Calculated properties

proton-assisted ligand exchange of aqueous [NbO(OH)3(H2O)2] with Br⁻ ([NbO(OH)3(H2O)2] + Br⁻ + H⁺ ⇌ [NbOBr(OH)2(H2O)2] + H2O) / LC-ωPBE-D3(BJ)/SMD//B3LYP-D4 with no outer waters and a literature proton hydration energy (remark: not checked against measurements, and ωB97M-V/SMD's mean absolute error on binding constants is 9.3 log units) / log10 equilibrium constant (25 °C): 6.2